We ran DFT (PBEsol) on LaSeF [P63/mmc] (+1% biaxial strain in the (0001) plane) and found that its strain normal to the (0001) plane is -0.816 %.
When CdPb6STe6 [R3m, no. 160] (ε_biax = +1% in the (0001) plane) is calculated with r2SCAN meta-GGA, the strain normal to the (0001) plane is -1.046 %.
We ran r2SCAN meta-GGA on HgS3TeZn3 [R3m, no. 160] (ε_biax = -1.6% in the (0001) plane) and found that its strain normal to the (0001) plane is 1.017 %.
When Ir2CuAl4 [R-3m] (+0.5% biaxial strain in the (0001) plane) is calculated with r2SCAN meta-GGA, the strain normal to the (0001) plane is -0.346 %.